DFT results

## NiAu (C2/m), (001) surface, 8.6 Å film
vdW-DF-C09 results
remark: doubtful: it includes the strain energy of another functional's geometry
surface energy: 2.07 J/m2

## CaF2-type NiSi₂, (111)-oriented surface, t_film = 18.7 Å
PBE results
remark: doubtful: it includes the strain energy of another functional's geometry
surface energy: 1.01 J/m2